{"compound": "Sr₂TiNbO₆", "space_group": "P4/mmm", "system": "-2% equibiaxial strain in (001)", "method": "r2SCAN+rVV10", "remark": "doubtful: the k-mesh, or the interpolation on it, may be too coarse", "DOS within ~0.2 eV of E_F [states/eV per atom]": 0.195}
{"compound": "La₂CoAlO₆", "space_group": "P4/mmm", "system": "-1% equibiaxial strain in (100)", "method": "rSCAN", "remark": "doubtful", "DOS within ~0.2 eV of E_F [states/eV per atom]": 0.192, "spin polarization near the Fermi level [%]": 45.21}
{"compound": "Sn₂Zn₃As₂O₂", "space_group": "I4/mmm", "method": "PBEsol", "remark": "doubtful", "DOS within ~0.2 eV of E_F [states/eV per atom]": 0.057}
{"compound": "austenite (Fe)", "method": "TPSS", "remark": "not the ground state", "DOS within ~0.2 eV of E_F [states/eV per atom]": 1.092, "mean Fermi speed [10⁵ m/s]": 3.128, "spin polarization near the Fermi level [%]": -54.67, "highest spin moment of any atom [μB]": 2.561, "experiment": "ordered moment = 0.7 μB (γ, for Fe, neutron diffraction)"}